{"formula": "MgZnPtO4", "sg": "Imma", "case": "holes", "xc": "r2SCAN with spin–orbit coupling", "Seebeck coefficient at 900 K (doping 1e+18 per cm³) [μV/K]": 723, "Seebeck coefficient at 900 K (doping 1e+19 per cm³) [μV/K]": 528, "Seebeck coefficient at 900 K (doping 1e+20 per cm³) [μV/K]": 331, "Seebeck coefficient at 900 K (doping 1e+21 per cm³) [μV/K]": 148}
{"formula": "RuAl2", "sg": "I4/mmm", "case": "p-type carriers", "xc": "r2SCAN with spin–orbit coupling", "remark": "The undoped crystal's own electrons and holes change the coefficient by 10 μV/K or more up to 10¹⁹ per cm³ at 300 K, up to 10²⁰ at 600 K and up to 10²⁰ at 900 K, and the second set's often at heavier doping and lower temperature too. Those values hang on the overlap, and on giving electrons and holes the same relaxation time. HSE06 gives these bands a gap of 0.45 eV", "Seebeck coefficient at 900 K (doping 1e+18 per cm³) [μV/K]": 64, "Seebeck coefficient at 900 K (doping 1e+19 per cm³) [μV/K]": 66, "Seebeck coefficient at 900 K (doping 1e+20 per cm³) [μV/K]": 88, "Seebeck coefficient at 900 K (doping 1e+21 per cm³) [μV/K]": 103}
{"formula": "CuAlSnSe4", "sg": "I-4", "case": "electrons", "xc": "HSE06 with spin–orbit coupling", "Seebeck coefficient at 900 K (doping 1e+18 per cm³) [μV/K]": -552, "Seebeck coefficient at 900 K (doping 1e+19 per cm³) [μV/K]": -362, "Seebeck coefficient at 900 K (doping 1e+20 per cm³) [μV/K]": -212, "Seebeck coefficient at 900 K (doping 1e+21 per cm³) [μV/K]": -99}
{"formula": "Ca2Ge", "sg": "Pnma", "case": "holes", "xc": "r2SCAN with spin–orbit coupling", "remark": "The undoped crystal's own electrons and holes change the coefficient by 10 μV/K or more up to 10¹⁸ per cm³ at 600 K and up to 10¹⁹ at 900 K, and the second set's often at heavier doping and lower temperature too. Those values, of which some even have their sign reversed, hang on the gap, and on giving electrons and holes the same relaxation time. r2SCAN usually makes a gap too narrow. HSE06 gives these bands a gap of 0.74 eV", "Seebeck coefficient at 900 K (doping 1e+18 per cm³) [μV/K]": -50, "Seebeck coefficient at 900 K (doping 1e+19 per cm³) [μV/K]": 350, "Seebeck coefficient at 900 K (doping 1e+20 per cm³) [μV/K]": 233, "Seebeck coefficient at 900 K (doping 1e+21 per cm³) [μV/K]": 93}
{"formula": "SNAS (Sr3Al3NbSi2O14)", "case": "n-type carriers", "xc": "HSE06 with spin–orbit coupling", "remark": "The electrons are so heavy that they may hop rather than move in bands, which the calculation assumes", "Seebeck coefficient at 900 K (doping 1e+18 per cm³) [μV/K]": -812, "Seebeck coefficient at 900 K (doping 1e+19 per cm³) [μV/K]": -613, "Seebeck coefficient at 900 K (doping 1e+20 per cm³) [μV/K]": -414, "Seebeck coefficient at 900 K (doping 1e+21 per cm³) [μV/K]": -212}
{"formula": "RbSn2(PO4)3", "sg": "R-3", "case": "n-type carriers", "xc": "r2SCAN with spin–orbit coupling", "Seebeck coefficient at 900 K (doping 1e+18 per cm³) [μV/K]": -554, "Seebeck coefficient at 900 K (doping 1e+19 per cm³) [μV/K]": -357, "Seebeck coefficient at 900 K (doping 1e+20 per cm³) [μV/K]": -172}
{"formula": "ordered In0.25Al0.75BO3", "sg": "R32", "case": "n-type carriers", "xc": "r2SCAN with spin–orbit coupling", "Seebeck coefficient at 900 K (doping 1e+18 per cm³) [μV/K]": -568, "Seebeck coefficient at 900 K (doping 1e+19 per cm³) [μV/K]": -371, "Seebeck coefficient at 900 K (doping 1e+20 per cm³) [μV/K]": -185, "Seebeck coefficient at 900 K (doping 1e+21 per cm³) [μV/K]": -54}
{"formula": "BiZnO2F", "sg": "P4mm", "case": "n-type carriers", "xc": "HSE06 with spin–orbit coupling", "Seebeck coefficient at 900 K (doping 1e+18 per cm³) [μV/K]": -537, "Seebeck coefficient at 900 K (doping 1e+19 per cm³) [μV/K]": -340, "Seebeck coefficient at 900 K (doping 1e+20 per cm³) [μV/K]": -154}
{"formula": "Sr6SeS5", "sg": "C2/m", "case": "electrons", "xc": "HSE06 with spin–orbit coupling", "Seebeck coefficient at 900 K (doping 1e+18 per cm³) [μV/K]": -634, "Seebeck coefficient at 900 K (doping 1e+19 per cm³) [μV/K]": -436, "Seebeck coefficient at 900 K (doping 1e+20 per cm³) [μV/K]": -243, "Seebeck coefficient at 900 K (doping 1e+21 per cm³) [μV/K]": -81}
{"formula": "Sn3TeS8", "sg": "R-3m", "case": "n-type carriers", "xc": "HSE06 with spin–orbit coupling", "Seebeck coefficient at 900 K (doping 1e+18 per cm³) [μV/K]": -476, "Seebeck coefficient at 900 K (doping 1e+19 per cm³) [μV/K]": -392, "Seebeck coefficient at 900 K (doping 1e+20 per cm³) [μV/K]": -205, "Seebeck coefficient at 900 K (doping 1e+21 per cm³) [μV/K]": -77}
{"formula": "AgAlTeS", "sg": "Cc", "case": "holes", "xc": "HSE06 with spin–orbit coupling", "Seebeck coefficient at 900 K (doping 1e+18 per cm³) [μV/K]": 752, "Seebeck coefficient at 900 K (doping 1e+19 per cm³) [μV/K]": 554, "Seebeck coefficient at 900 K (doping 1e+20 per cm³) [μV/K]": 358, "Seebeck coefficient at 900 K (doping 1e+21 per cm³) [μV/K]": 170}
{"formula": "PbSn3Te4", "sg": "Cmmm", "case": "p-type carriers", "xc": "HSE06 with spin–orbit coupling", "Seebeck coefficient at 900 K (doping 1e+18 per cm³) [μV/K]": 69, "Seebeck coefficient at 900 K (doping 1e+19 per cm³) [μV/K]": 131, "Seebeck coefficient at 900 K (doping 1e+20 per cm³) [μV/K]": 210, "Seebeck coefficient at 900 K (doping 1e+21 per cm³) [μV/K]": 92}
{"formula": "GeSb2Se4", "sg": "R-3m", "case": "n-type carriers", "xc": "HSE06 with spin–orbit coupling", "Seebeck coefficient at 900 K (doping 1e+18 per cm³) [μV/K]": -45, "Seebeck coefficient at 900 K (doping 1e+19 per cm³) [μV/K]": -245, "Seebeck coefficient at 900 K (doping 1e+20 per cm³) [μV/K]": -168}
{"formula": "Ag2CdO4", "sg": "I41/a", "case": "p-type carriers", "xc": "r2SCAN with spin–orbit coupling", "remark": "The undoped crystal's own electrons and holes change the coefficient by 10 μV/K or more up to 10¹⁹ per cm³ at 900 K, and the second set's often at heavier doping and lower temperature too. Those values, of which some even have their sign reversed, hang on the gap, and on giving electrons and holes the same relaxation time. r2SCAN usually makes a gap too narrow. HSE06 gives these bands a gap of 2.15 eV; The holes are so heavy that they may hop rather than move in bands, which the calculation assumes", "Seebeck coefficient at 900 K (doping 1e+18 per cm³) [μV/K]": -198, "Seebeck coefficient at 900 K (doping 1e+19 per cm³) [μV/K]": 582, "Seebeck coefficient at 900 K (doping 1e+20 per cm³) [μV/K]": 494, "Seebeck coefficient at 900 K (doping 1e+21 per cm³) [μV/K]": 297}
{"formula": "BiScS3", "sg": "R3c", "case": "p-type carriers", "xc": "r2SCAN with spin–orbit coupling", "remark": "The undoped crystal's own electrons and holes change the coefficient by 10 μV/K or more up to 10¹⁸ per cm³ at 900 K, and the second set's often at heavier doping and lower temperature too. Those values hang on the gap, and on giving electrons and holes the same relaxation time. r2SCAN usually makes a gap too narrow. HSE06 gives these bands a gap of 1.61 eV", "Seebeck coefficient at 900 K (doping 1e+18 per cm³) [μV/K]": 696, "Seebeck coefficient at 900 K (doping 1e+19 per cm³) [μV/K]": 526, "Seebeck coefficient at 900 K (doping 1e+20 per cm³) [μV/K]": 329, "Seebeck coefficient at 900 K (doping 1e+21 per cm³) [μV/K]": 142}
{"formula": "BaCaAs2O7", "sg": "P-1", "case": "n-type carriers", "xc": "r2SCAN with spin–orbit coupling", "Seebeck coefficient at 900 K (doping 1e+18 per cm³) [μV/K]": -550, "Seebeck coefficient at 900 K (doping 1e+19 per cm³) [μV/K]": -354, "Seebeck coefficient at 900 K (doping 1e+20 per cm³) [μV/K]": -170}